## NbSe2 (R-3m, rhombohedral), nanosheet, 2 layers thick
PBE+D3(BJ) results
cleavage energy: 0.58 J/m²

## Mo2S3Se (C2/m, monoclinic), nanosheet, 2 layers thick
PET-MAD-S 1.6+D3(BJ) (machine-learned potential) results
cleavage energy: 0.49 J/m²

## WMoSe4 (C2/m), sheet, 2 layers
SevenNet-0+D3(BJ) (machine-learned potential) results
cleavage energy: 0.56 J/m²

## BiSbSTe2 (R3m, rhombohedral), nanosheet, 1 layer thick
PBE+D3(BJ) results
cleavage energy: 0.48 J/m²